DFT results

Within HSE06 + Boltzmann transport with a constant mean free path, Ca1 Pb3 in Pm-3m, no. 221 (r2SCAN-relaxed structure) (remark: not checked against measurements; the lattice has imaginary phonons at 295 K in one or more functionals) is found to have a transverse orbital magnetoresistance Δρ/ρ (averaged over three axes, with field times mean free path at 100 T nm) of 7.7 %, a transverse orbital magnetoresistance Δρ/ρ (averaged over three axes, with field times mean free path at 1000 T nm) of 140 %, a longitudinal orbital magnetoresistance Δρ/ρ (averaged over three axes, with field times mean free path at 100 T nm) of 2.4 % and a longitudinal orbital magnetoresistance Δρ/ρ (averaged over three axes, with field times mean free path at 1000 T nm) of 19 %.
Li lattice sites left vacant at random in Al3 Li1 in Pm-3m, no. 221 (concentration 23% on the lithium sublattice, 5.8 per 100 sites overall) was studied in DFT-PBEsol, where its typical distance from Li to the nearest Li equals 3.95 Å, its typical distance from Li to the nearest Al equals 2.80 Å and its typical distance from Al to the nearest Al equals 2.77 Å.
Within r²SCAN+rVV10, pyridine adsorbed on a free monolayer of MoS2 (intact molecule, surface coverage 0.72 nm^-2) is found to have a shortest nonbonded distance from adsorbate C to surface S of 3.38 Å.
The band of the Si-H stretch of SiH bonded to three Si (2 modes per cell) at the reacting site before the step SiH2Cl2(g) → SiHCl2* + H* (at two neighbouring top atoms (bare Si and bare Si)) on otherwise H-covered Si(111) (1.2 nm² cell) was studied in DFT-PBEsol (remark: not checked against measurements), where its infrared intensity (per cell, field normal to the surface) equals 21 km/mol.
CF3C2H4SH adsorbed on amorphous SiO2 surface bearing 4.1 OH groups per nm² (lateral cell area: 1.45 nm²) was studied in r²SCAN+rVV10 (remark: one patch of a glass that a learned potential made; the slab has a lower form), where its change in the cell's dipole moment on adsorption (positive if its positive end points outward) equals 0.00 e Å, its zero-point correction to the adsorption energy equals 0.03 eV and its harmonic entropy of adsorption (250 °C, 1 bar) equals -177 J/(mol K).
gaseous AlMe2(NMe2) (name: (dimethylamido)dimethylaluminium) was studied in B2GP-PLYP-D3(BJ)//ωB97X-D3(BJ) (remark: not checked against measurements; the ion is at best metastable), where its adiabatic electron affinity equals -0.27 eV and its anion vertical detachment energy equals 0.40 eV.
Within r²SCAN+rVV10, tetragonal (P42/nmc) HfO2 with Ce on 12.5% of the cation sites, with the dopants filling adjacent cation planes in turn, normal to the polar phase's c axis (stress-free, Hf28Ce4O64 cell) (remark: the tetragonal cell is distorted, and is tetragonal only on average) is found to have a volume per cation site of 33.95 Å³.
HfCl4 adsorbed on bare TaC(100) (coverage 0.78 per nm², intact) was studied in rev-vdW-DF2 (remark: the same calculation in r2SCAN+rVV10 missed its lab check), where its adsorption energy (negative if bound) equals -3.64 eV.
Within r²SCAN-D4//ωB97X-D3(BJ), the gas-phase dissociative electron attachment e⁻ + GaMeI → GaI + CH3⁻ (remark: not checked against measurements) is found to have a thermochemical threshold energy at 0 K of 1.08 eV.
cyclo[CH2CH2CH2CHCH](ads) on Cu(111) was studied in RPBE//rev-vdW-DF2 (remark: the same calculation in rev-vdW-DF2 missed its lab check), where its adsorption energy (negative if bound) equals 0.44 eV and its formation energy (against CH4(g) and H2(g)) equals 5.81 eV.
Within DFT (r2SCAN), aluminum nitride in P6_3mc, no. 186 (hexagonal wurtzite, tensile loading parallel to [0001], cell otherwise free to deform) (remark: this method missed its lab check) is found to have an ideal tensile strength (first peak of the true stress) of 42.7 GPa and a ratio of the ideal strength to the Young's modulus of 0.124.
An In atom (bonded to 4 O at 2.04 to 2.12 Å; 3.6 Å from the defect's centre; 4.9 Å into the amorphous In3GaZn2O8 from the interface) at an O vacancy with added 2 H (charge +3; spin moment 1 μB; 1.9 Å into the amorphous In3GaZn2O8 from the interface) in a stack of all-amorphous Al2O3-on-In3GaZn2O8 stack was studied in hybrid DFT (HSE06) (remark: one small model of the interface; includes a wider rearrangement of the stack; the passivant doesn't stay bonded at the defect), where its intrinsic-atomic-orbital (IAO) charge of In (ground state) equals 1.13 e.
Bi(Zr) in monoclinic zirconium dioxide in P2_1/c, no. 14 (charge -1, atom: Zr with 7 O at 2.00 to 2.27 Å, 4.0 Å from the defect) was studied in r²SCAN ΔSCF (remark: such values missed their lab check, which had only other elements), where its core-level Zr 3d binding-energy shift (relative to the perfect crystal) equals -0.30 eV, its initial-state part of the Zr 3d shift (relative to the perfect crystal) equals -0.25 eV and its final-state (screening) part of the Zr 3d shift (relative to the perfect crystal) equals -0.05 eV.
Within r²SCAN ΔSCF on r²SCAN+rVV10 geometries, a C atom (bonded to H and 2 C; one of 3 alike) of intact adsorbed pyridine on bare Si0.5Ge0.5(100) in the p(2×2) buckled-dimer reconstruction (surface coverage 0.82 nm⁻²) (remark: not checked against measurements; one random arrangement of the alloy; less sure, as electrons probably drifted into a level that the hole pulls down) is found to have a core-level C 1s binding-energy shift (relative to C bonded to H and 2 C in gaseous pyridine, 1.39 and 1.39 Å from its heavy neighbours) of -0.26 eV and a final-state (screening) part of the C 1s shift (relative to C bonded to H and 2 C in gaseous pyridine, 1.39 and 1.39 Å from its heavy neighbours) of -2.14 eV.
Within DFT (LDA), tetragonal (P42/nmc) Hf0.5Zr0.5O2 with Ti on 6.25% of the cation sites (clamped to the polar phase's (111) plane at 0% biaxial strain, in its own lowest orientation, one quasi-random Hf15Zr15Ti2O64 cell) (remark: not checked against measurements) is found to have a shortest edge of the pseudocubic cell of 5.014 Å, a middle edge of the pseudocubic cell of 5.024 Å and a longest edge of the pseudocubic cell of 5.119 Å.
In(Hf) in baddeleyite-type hafnia (charge +1, spin 1, about C1 symmetry, nucleus: O with 2 Hf at 2.07 to 2.10 Å, 1 O at 2.32 Å and 1 In at 2.50 Å, 2.98 Å from the atom with the most spin) was studied in hybrid DFT (HSE06) (remark: a lower, rearranged state exists), where its isotropic ¹⁷O hyperfine coupling a equals -24.6 MHz, its axial ¹⁷O hyperfine coupling b (A∥ = a + 2b) equals -47.6 MHz, its quadrupole coupling eQVzz/h of ¹⁷O equals -11.3 MHz, its field-gradient asymmetry η equals 0.31, its net spin on the atom (in its Voronoi cell) equals 0.611 electrons and its net s spin on the atom (in its PAW sphere) equals 0.010 electrons.
Within r²SCAN+rVV10//rev-vdW-DF2, CH3NHCH2C(ads) → CH3NHCHC(ads) + H(ads) on the Ni(111) surface (remark: the same calculation in rev-vdW-DF2 missed its lab check) is found to have an activation barrier from the adsorbed reactant of 0.52 eV.
Within r²SCAN-D4//ωB97X-D3(BJ), the electron-induced loss of a singly charged chlorine cation from gas-phase CrCl3 leaving neutral CrCl2 and 2 free electrons (remark: not checked against measurements) is found to have a thermochemical threshold energy at 0 K of 16.32 eV.
gaseous Zn(NMe2)⁻ (singlet, anion of: (dimethylamido)zinc) was studied in ωB97X-D3(BJ), where its zero-point energy equals 2.143 eV.
Within transition-state theory on r²SCAN+rVV10, an isolated Ru atom adsorbed on W(110) covered by two pseudomorphic Nb overlayers (remark: not checked against measurements; the added element's arrangement is assumed) is found to have a rate per path of hopping in the easiest direction (25 °C) of 400000 s⁻¹, a rate per path of hopping in the easiest direction (100 °C) of 8.3e+06 s⁻¹, a rate per path of hopping in the easiest direction (250 °C) of 2.6e+08 s⁻¹ and a rate per path of hopping in the easiest direction (400 °C) of 1.7e+09 s⁻¹.
Within harmonic transition-state theory on r²SCAN+rVV10//rev-vdW-DF2, the reaction Ni(acac)2* → Ni(CH3C(O)CHC(CH2)O)(acac)* + H* on Ni/Si-terminated NiSi(111) precovered with 2.6 Si per nm² (1.54 nm² cell, acac: acetylacetonate) (remark: the same calculation in rev-vdW-DF2 missed its lab check on clean surfaces' barriers; may be too fast, as any rise to the separated fragments isn't counted) is found to have a log10 of the forward rate constant in s⁻¹ (200 °C) of -2.8, a log10 of the forward rate constant in s⁻¹ (300 °C) of -0.1, a log10 of the forward rate constant in s⁻¹ (400 °C) of 1.7 and a log10 of the reaction probability per collision from the gas (300 °C) of 0.0.
dangling bond on a silicon atom with two Si and one O nearest neighbors, in the vicinity of the Al2O3/Si(001) interface (at a depth of 0.6 Å in Si, measured from interface 1 between its upper (001) face and Al2O3) was studied in hybrid DFT (HSE06) (remark: one site in one model), where its net spin moment (charge state +1) equals 0.00 μB, its length of the Si atom's shortest bond, to O (charge state +1) equals 1.695 Å and its intrinsic atomic orbital (IAO) charge of the Si atom (charge state +1) equals 0.97 e.
Within transition-state theory on rev-vdW-DF2//r²SCAN+rVV10, MoO2Cl2 adsorbed on a full inhibitor layer of ethanol (bound by EtOH + OH* → C2H5O* + H2O; 5.4 per nm²), less one molecule per cell, on amorphous Al2O3 surface bearing 7.2 OH groups per nm² (lateral cell area: 1.11 nm²) (remark: not checked against measurements; one patch of a glass that a learned potential made; the slab has a lower form; with estimated vibrations) is found to have a Arrhenius activation energy of molecular desorption (400 °C) of 0.81 eV, a log10 of the rate constant of molecular desorption in s⁻¹ (250 °C) of 10.5 and a log10 of the rate constant of molecular desorption in s⁻¹ (400 °C) of 12.3.
W2N in R-3m was studied in rev-vdW-DF2 (remark: not checked against measurements), where its harmonic free energy of formation at 200 °C (from solid W and N2 gas at 1 bar) equals -0.132 eV/atom, its harmonic free energy of formation at 300 °C (from solid W and N2 gas at 1 bar) equals -0.103 eV/atom and its harmonic free energy of formation at 400 °C (from solid W and N2 gas at 1 bar) equals -0.075 eV/atom.
the reaction C2H4* → 2 CH2* on Al-terminated RuAl(100) was studied in harmonic transition-state theory on rev-vdW-DF2 (remark: this method missed its lab check on barriers), where its log10 of the forward rate constant in s⁻¹ (200 °C) equals -8.7, its log10 of the forward rate constant in s⁻¹ (300 °C) equals -4.8, its log10 of the forward rate constant in s⁻¹ (400 °C) equals -2.0, its log10 of the backward rate constant in s⁻¹ (300 °C, per site at unit coverages) equals 1.0 and its log10 of the reaction probability per collision from the gas (300 °C) equals -13.3.
Within DFT-PBEsol, Ti3Rh2In3 in P-62m (r2SCAN structure) is found to have a ballistic conductance per area (across the (0001) plane) of 0.393 ×10¹⁵ S/m², a ballistic conductance per area (across the (10-10) plane) of 0.221 ×10¹⁵ S/m², a ballistic conductance per area (across the (11-20) plane) of 0.218 ×10¹⁵ S/m² and a ballistic conductance per area (across the (10-11) plane) of 0.368 ×10¹⁵ S/m².
the reaction CH3CCHCCH* + O* → CH2CCHCCH* + OH* on Mo(321) was studied in optB88-vdW//rev-vdW-DF2 (remark: not checked against measurements), where its reaction energy (each species adsorbed separately) equals 0.60 eV.
a P4mm PbTiO3(001) ferroelectric capacitor with MoO2-terminated SrMoO3(001) top and bottom electrodes in short circuit (abrupt interfaces, cubic-phase perovskite SrMoO3 strained to match a single-domain, PbO-terminated film of 17 cation planes) was studied in LDA on r²SCAN+rVV10 geometries (remark: the same calculation in HSE06 missed its lab check; sensitive to the k-mesh; carriers spilled into the film in r2SCAN+rVV10, so barriers and fields reflect a pinned band edge, not the interface), where its electron barrier (interface that the polarization points away from) equals 0.22 eV, its electron barrier (interface that the polarization points toward) equals -0.60 eV, its hole barrier (interface that the polarization points away from) equals 1.36 eV and its hole barrier (interface that the polarization points toward) equals 2.18 eV.
Within optB88-vdW//rev-vdW-DF2, cyclo[CH2CH2CH2CH2CH2CH2](ads) on Ru(10-15) (remark: the same calculation in rev-vdW-DF2 missed its lab check) is found to have an adsorption energy (negative if bound) of -0.89 eV and a formation energy (against CH4(g) and H2(g)) of 2.94 eV.
Within hybrid DFT (HSE06), KAu4Sn2 in I-4c2 (r2SCAN structure) is found to have a mean Fermi velocity of 9.42 ×10⁵ m/s.
Within DFT-PBEsol, Ca in Im-3m (r2SCAN structure) (remark: the lattice has imaginary phonons at 295 K in one or more functionals) is found to have a ballistic conductance per area (across the (001) plane) of 0.596 ×10¹⁵ S/m², a ballistic conductance per area (across the (110) plane) of 0.577 ×10¹⁵ S/m² and a ballistic conductance per area (across the (111) plane) of 0.547 ×10¹⁵ S/m².
Y(Ta) in WC-type tantalum nitride was studied in DFT (r2SCAN) (remark: a doubtful electronic state; not checked against measurements), where its lowest principal value of the elastic dipole (positive if it expands the crystal) equals 10.5 eV, its middle principal value of the elastic dipole (positive if it expands the crystal) equals 15.1 eV and its highest principal value of the elastic dipole (positive if it expands the crystal) equals 15.1 eV.